Calculated properties

crystal; space group; system; functional; remark; result
thermal ALD of RhSi on Si-terminated MnP-type RhSi(011) (axes b < a < c) from Rh(Me-amd)(CO)2, then SiH3CH3; -; doses: 10 Pa for 2 s then 100 Pa for 10 s, with 5 s purges, Me-amd: N,N'-dimethylacetamidinate; a mean-field microkinetic model on rev-vdW-DF2 (worse than guessing on published processes); "this model missed its lab check; growth from the precursor alone may be false; the precursor already loosens a ligand as it lands; the model has no sink for the precursor's carbon, so any that stays limits growth; no growth of RhSi, with solid C favoured; that may be false, as this functional puts deposition too far uphill; not yet steady"; "net growth per cycle of rhodium at a deposition temperature of 100 °C 0.0065 atoms/nm²; net growth per cycle of silicon at a deposition temperature of 100 °C 0.015 atoms/nm²"
one Nb atom on free-standing monolayer 1H-MoS2 with two neighbouring S vacancies in the upper face; -; -; RPBE on r2SCAN+rVV10 geometries; "not checked against measurements; from below, a trap on the path costs more to leave"; "energy barrier for penetration through the sheet from above, measured from the landing site 3.50 eV; permeation barrier through the sheet from the lower side, relative to the adsorption site where the atom lands 0.38 eV"
InGaZnO4 with an amorphous structure; -; "In atom (bonded to 6 O; 2.61 Å from the defect) at interstitial H (charge +1; as a hydroxyl; nearest metals Ga at 2.4 Å, Ga at 2.5 Å, In at 2.5 Å, In at 2.6 Å and Zn at 3.3 Å)"; DFT-r2SCAN; "not checked against measurements; a learned potential made the glass; without the cell's charged background, about 0.2 eV higher per unit of positive charge; with the core hole its sign may differ"; "In 1s binding energy shift without final-state effects, relative to the In average in the defect-free film 0.07 eV; initial-state contribution to the In 1s binding energy shift, referenced to the same atom with no defect present 0.19 eV"
bilayer of H-MoSTe (Te-Mo-S from the bottom) on MoSe2 in AbA AcA stacking; -; bottom-up stacking notation, uppercase anions, strained into a commensurate 1×1 cell; optB86b-vdW; "not checked against measurements; sensitive to the choice of valence shells"; "stacking energy relative to AbA BaB 80.17 meV per unit cell; vdW gap d_vdW (atomic plane to atomic plane) 3.926 Å"
α-Al2O3; R-3c; vacancy of O, charge -1, spin 1/2, about C1 symmetry, nucleus: O with 3 Al at 1.78 to 1.87 Å, 4.47 Å from the atom with the most spin; DD-PBE0 on HSE06 geometries; this charge is never the stable one; "isotropic hyperfine interaction with the oxygen-17 nucleus -95.9 MHz; electron–nuclear dipolar coupling constant T for ¹⁷O (A∥ = A_iso + 2T) -7.57 MHz; ¹⁷O C_Q 2.51 MHz; atomic spin population (Voronoi partitioning) 0.057 electrons"
Yb-substituted polar orthorhombic Hf0.5Zr0.5O2 with Yb on 12.5% of cation sites and 3.12% of the O sites vacant to compensate it; -; σ = 0, Hf14Zr14Yb4O62 SQS (one configuration), monodomain, direction 1 = longest axis, direction 3 = +P defined from the fluorite structure; DFT (LDA); not checked against measurements; "elastic stiffness constant C44 68 GPa; elastic stiffness constant C55 68 GPa; elastic stiffness constant C66 97 GPa"
W; Im-3m; free-standing 0.63 nm thick (100) film, 4 atomic layers; RPBE on rescaled r2SCAN geometries; functionals differ widely on its moments; Fermi-level DOS per atom 1.31 states/(eV atom)
TaSi2; P6222, no. 180; substitutional B on the Si site (B_Si); DFT-r2SCAN; -; "relaxation volume in a 243-site supercell -5.7 Å^3; distance from the point-defect atom to the closest silicon atom 2.43 Å; Bader charge on the B point-defect atom -0.77 e"
α-quartz SiO2; -; F interstitial complexed with substitutional N on the O site (F_i–N_O), charge-state-specific ground-state geometry; DFT-HSE06; "the supercell may bias an open shell's anisotropy; not checked against measurements"; "change in defect formation energy at -1.5% volumetric strain under hydrostatic deformation, charge state +1, Fermi level at the VBM 27 meV; change in defect formation energy at +1.5% volumetric strain under hydrostatic deformation, charge state +1, Fermi level at the VBM -20 meV; E_form(ε_biax = -2%) − E_form(ε_biax = 0), (001) plane, q = +1, E_F = E_V 68 meV; E_form(ε_biax = +2%) − E_form(ε_biax = 0), (001) plane, q = +1, E_F = E_V -31 meV; change in defect formation energy at -1% strain under uniaxial stress along [100] for charge state +1, most favorable orientation, Fermi level at the VBM 6 meV; change in defect formation energy at +1% strain under uniaxial stress along [100] for charge state +1, most favorable orientation, Fermi level at the VBM -6 meV"
gas-phase dissociative electron attachment e⁻ + SiEt(OMe)3 → Si(OMe)3⁻ + C2H5; -; -; B2GP-PLYP-D3(BJ)//ωB97X-D3(BJ); not checked against measurements; thermochemical threshold E_th(0 K) 2.59 eV
amorphous InZnO_x (In/Zn = 1/3); -; "O atom (bonded to 3 In; to 4 In without the defect; 2.80 Å from the defect) at an O vacancy (charge +2; the missing O was bonded to 4 In; nearest metals In at 2.2 Å, In at 2.5 Å, In at 2.6 Å, In at 2.6 Å and Zn at 2.9 Å)"; DFT-r2SCAN; "not checked against measurements; a learned potential made the glass; without the cell's charged background, about 0.2 eV higher per unit of positive charge; with the core hole its sign may differ"; "O 1s binding energy shift without final-state effects, relative to the O average in the defect-free film 0.40 eV; initial-state contribution to the O 1s binding energy shift, referenced to the same atom with no defect present 0.37 eV"
CH2F2 adsorbed on hydroxylated m-ZrO2(-111), 4.5 bridging OH nm⁻²; -; molecular adsorption, coverage 0.75 nm⁻²; r2SCAN+rVV10; -; "adsorbate net charge from Bader analysis -0.02 e; E_vac(after adsorption) − E_vac(before adsorption) -0.39 eV"
AlN; -; diffusion of the La_Al-V_Al complex, path: the lowest for long-range travel within one plane, charge -3; DFT-PBEsol; not checked against measurements; "E_mig 3.08 eV; migration volume ΔV_m = ∂E_m/∂P 1.1 Å^3; strain derivative of the migration barrier for biaxial strain in the (001) plane (tensile positive) 104 meV/%; smallest signed change in migration barrier per unit tensile strain over all orientations, uniaxial stress along [100] -22 meV/%; maximum strain derivative of the migration barrier over orientations, uniaxial stress along [100] (tensile strain positive) 74 meV/%"
C54 TiSi2; Fddd; P migration by the vacancy mechanism, path: the lowest for long-range travel along one line, on Si's site, paired with a vacancy of Si; DFT-r2SCAN; "a rival form or path lies close; not checked against measurements"; "migration volume ΔV_m = ∂E_m/∂P 2.0 Å^3; strain derivative of the migration barrier for biaxial strain in the (001) plane (tensile positive) -30 meV/%; strain derivative of the migration barrier for uniaxial stress along [100] (tensile strain positive) -37 meV/%"
amorphous indium gallium zinc oxide with an atomic ratio of In:Ga:Zn = 3:1:1; -; "O atom (of a hydroxyl; neighbours In at 2.14 Å (which has 4 O), In at 2.25 Å (6 O), In at 2.40 Å (6 O); H at 0.990 Å; 0.99 Å from the defect) at interstitial H (charge +1; as a hydroxyl; nearest metals In at 2.6 Å, In at 2.7 Å, In at 2.8 Å, Ga at 2.8 Å and In at 3.0 Å)"; HSE06 ΔSCF on r2SCAN geometries; "a learned potential made the glass; without the cell's charged background, about 0.2 eV higher per unit of positive charge"; ΔBE(O 1s) relative to the O mean in the defect-free film 1.75 eV
bare Ru(0001) slab; -; "reaction [C6H17N2Si]* + Ru(dmbd)(CO)3 → [C6H17N2Si]Ru(dmbd)(CO)2* + CO (Ru(dmbd)(CO)3 = tricarbonyl(2,3-dimethylbutadiene)ruthenium) at a full inhibitor layer of bis(dimethylamino)dimethylsilane (bound by SiMe2(NMe2)2 → SiC6H17N2* + ½ H2; 1.9 per nm²), in-plane cell area 1.57 nm², pressure of the gas 10 Pa"; transition-state theory on rev-vdW-DF2//r2SCAN+rVV10; "not checked against measurements; an unconfirmed saddle; with estimated vibrations"; log10 k_fwd (k_fwd in s⁻¹, adsorbed reactant) at 250 °C -3.4
MeNH2 adsorbed on hydroxylated anatase TiO2(001), with 4.7 terminal OH per nm²; -; coverage 0.78 per nm², reacted: CH6N (with H from the surface, unbound); HSE06-D3//r2SCAN+rVV10; "not checked against measurements; the real surface's reconstruction is left out; other products may be lower"; adsorption energy with surface reaction, referenced to the gas-phase molecule (exothermic negative) -1.15 eV
Si(100)-(2×1), with one H on each dimer atom, after replacing 5.1 H per nm² by I; -; 1.18 nm² cell; HSE06//r2SCAN+rVV10; r2SCAN+rVV10 missed its lab check on level shifts; "highest occupied state of the slab's upper half relative to the vacuum level -5.96 eV; conduction band edge of the slab's upper half on the absolute (vacuum) scale -4.20 eV"
bixbyite In2O3; Ia-3; S on O's site, net spin 0 μB at charge +6 and 1 μB at charge +5; DFT-HSE06; "it has rearranged away from the named sites; the same atoms are lower as another defect; a lower electronic state was found; one charge is never the lowest (negative U); an unsure charge correction; one vibration describes it poorly; such values missed their lab check"; "Huang–Rhys factor for lattice relaxation after the charge-state change +5 → +6, evaluated in charge state +6 47; effective vibrational energy ħΩ of the charge +6 state along the +6/+5 configuration coordinate 69 meV; effective vibrational energy ħΩ of the charge +5 state along the +6/+5 configuration coordinate 29 meV"
bare Cu(111) slab; -; "reaction MoO2Cl2 → MoO2Cl* + Cl* at a full inhibitor layer of pyridine (bound by pyridine → C5H4N* + ½ H2; 4.7 per nm²), less one molecule per cell,, slab cell with a surface area of 1.48 nm²"; r2SCAN+rVV10; the inhibitors move aside, over an unknown barrier; "Mo–Cl distance of the forming or breaking bond in the activated complex 3.48 Å; Cl–Cu distance of the forming or breaking bond in the activated complex 2.33 Å; Mo–Cu distance of the forming or breaking bond in the activated complex 2.48 Å"
ZnO; -; substitutional S on the O site complexed with substitutional S on the O site (S_O–S_O), charge +2, atom: Zn with 2 O at 1.85 to 1.86 Å, 2 S at 2.38 Å and 1 Zn at 2.64 Å, 2.4 Å from the defect; DFT-r2SCAN; -; "ground-state Bader charge of Zn 1.14 e; change in Zn Bader charge relative to the perfect crystal -0.13 e"
Rh; Fm-3m, no. 225; Br interstitial migration; r2SCAN+rVV10 on rescaled r2SCAN geometries; "not checked against measurements; the small cell strains the interstitial, raising its energy; the small cell strains the saddle, raising its energy"; "migration barrier for 3D diffusion without ZPE correction 1.33 eV; 3D diffusion barrier with r2SCAN zero-point correction 1.31 eV"
reaction SiH3CH3* → SiH2CH3* + H* on Si-terminated ZrSi2(021) (axes c < a < b); -; -; harmonic transition-state theory on RPBE//rev-vdW-DF2; "DFT didn't follow the whole path; the reactant is unbound in this method, so this means little"; "log10 k_fwd (s⁻¹) at 200 °C 9.2; log10 k_fwd (s⁻¹) at 300 °C 9.7; log10 k_fwd (s⁻¹) at 400 °C 10.1"
CH2C(O)CHC(CH)O(a) → CH2C(O)CHC(C)O(a) + H(a) on the Mo(111) facet; -; -; harmonic transition-state theory on optB88-vdW//rev-vdW-DF2; the same calculation in rev-vdW-DF2 missed its lab check on barriers; "log10 k_fwd (s⁻¹) at 200 °C 9.2; log10 k_fwd (s⁻¹) at 300 °C 9.9; log10 k_fwd (s⁻¹) at 400 °C 10.3; 300 °C reverse rate constant per site at unit coverages, log10(k/s⁻¹) 3.4"